kotulskite (palladium monotelluride) [P6$_3$/mmc], Br substituting for Te (Br$_{Te}$), 1 out of 24 / DFT-r2SCAN / a: 4.177 angstrom / unit cell dimension c: 5.749 angstrom / mean dopant-site bond length (CN = 6): 2.885 angstrom / ΔV/V (per-atom volumes): -0.050 %